Q: What does HSE06 + spin-orbit coupling give for Se3SnSr2 (Immm, orthorhombic)?
A: The intrinsic a-axis thermopower at 900 K is -533 μV/K, the b-axis Seebeck coefficient αb (undoped, T = 900 K) is -339 μV/K and the intrinsic c-axis thermopower at 900 K is 271 μV/K.

Q: What does r2SCAN + spin-orbit coupling give for PtSnS4 (C2/m)?
A: The Seebeck coefficient S of the undoped material in its most conductive direction at 900 K is -327 μV/K, the Seebeck coefficient α without doping (second most conductive axis, T = 900 K) is 478 μV/K and the thermopower S at 900 K (undoped, direction of third-highest electrical conductivity) is 116 μV/K.

Q: What does r2SCAN + spin-orbit coupling give for Hg2MgS3 (Imm2, orthorhombic) (remark: The undoped crystal's own electrons and holes change the coefficient by 10 μV/K or more up to 10¹⁸ per cm³ at 900 K, and the second set's often at heavier doping and lower temperature too. Those values hang on the gap, and on giving electrons and holes the same relaxation time. r2SCAN usually makes a gap too narrow. HSE06 gives these bands a gap of 1.53 eV)?
A: The intrinsic a-axis thermopower at 600 K is -384 μV/K, the intrinsic a-axis thermopower at 900 K is -264 μV/K, the b-axis Seebeck coefficient αb (undoped, T = 600 K) is -740 μV/K, the b-axis Seebeck coefficient αb (undoped, T = 900 K) is -466 μV/K, the intrinsic c-axis thermopower at 600 K is -604 μV/K and the intrinsic c-axis thermopower at 900 K is -386 μV/K.

Q: What does r2SCAN + spin-orbit coupling give for S6ScSr2Ta (P2_1/c, monoclinic) (remark: The undoped crystal's own electrons and holes change the coefficient by 10 μV/K or more up to 10¹⁸ per cm³ at 900 K, and the second set's often at heavier doping and lower temperature too. Those values hang on the gap, and on giving electrons and holes the same relaxation time. r2SCAN usually makes a gap too narrow. HSE06 gives these bands a gap of 1.62 eV)?
A: The Seebeck coefficient S of the undoped material in its most conductive direction at 600 K is -471 μV/K, the Seebeck coefficient S of the undoped material in its most conductive direction at 900 K is -486 μV/K, the Seebeck coefficient α without doping (second most conductive axis, T = 600 K) is -392 μV/K, the Seebeck coefficient α without doping (second most conductive axis, T = 900 K) is -438 μV/K, the thermopower S at 600 K (undoped, direction of third-highest electrical conductivity) is -166 μV/K and the thermopower S at 900 K (undoped, direction of third-highest electrical conductivity) is -300 μV/K.